Calculated properties

Compound, Case, Theory, Remark, Result
"amorphous multicomponent oxide with In, Ga and Zn cations in a mole ratio of 4:1:1", "O atom (bonded to 3 In; 2.58 Å from the defect) at interstitial H (charge -1; as H on metal; nearest metals In at 1.9 Å, In at 2.0 Å, In at 2.7 Å, In at 2.9 Å and In at 3.5 Å)", DFT (r2SCAN), "not checked against measurements; a learned potential made the glass; usually not the lowest form at this charge; without the cell's charged background, about 0.2 eV higher per unit of positive charge; with the core hole its sign may differ", "initial-state O 1s core-level binding energy shift relative to the O average in the defect-free film 0.17 eV; O 1s binding energy shift without final-state effects, relative to the same atom in the absence of the defect -0.01 eV"
monoclinic zirconia, "Zr-site Ta next to interstitial H, most stable configuration of each charge state", DD-r2SCAN, the pair may not be bound; not checked against measurements, "Ω_rel for q = +2 with EF at the valence-band maximum -5.5 Å³; relaxation volume for q = +2, EF at the CBM -4.9 Å³; slope of defect formation energy vs. (001) biaxial tensile strain, charge state +2, Fermi level at VBM 70 meV/%; strain derivative of the defect formation energy under uniaxial tension along [100], charge state +2, Fermi level at the VBM 96 meV/%"
dissociation of Si2Cl6* into SiCl2SiCl3* and Cl* on the Si-terminated CoSi2(111) surface precovered with 16.1 Si atoms/nm², cell cross-section 1.12 nm^2, harmonic transition-state theory on r2SCAN+rVV10//rev-vdW-DF2, "the same calculation in rev-vdW-DF2 missed its lab check on clean surfaces' barriers; may be too fast, as any rise to the separated fragments isn't counted", log10 kf(200 °C) in s⁻¹ 3.3; log10 kf(300 °C) in s⁻¹ 4.8; log10 kf(400 °C) in s⁻¹ 5.9; log10 of the reactive sticking coefficient at 300 °C -8.4
rock-salt magnesium oxide, "Mg-site Ti next to a missing Mg atom, charge +1, spin 1/2, about Cs symmetry, nucleus: Mg with 6 O at 2.01 to 2.23 Å, 2.23 Å from the atom with the most spin", hybrid DFT (HSE06), "HSE06, which gave the structure, may spread the hole too far; the isotropic part lacks core polarization", isotropic hyperfine constant a(²⁵Mg) 5.60 MHz; anisotropic ²⁵Mg hyperfine coupling constant b (A∥ = a + 2b) -0.79 MHz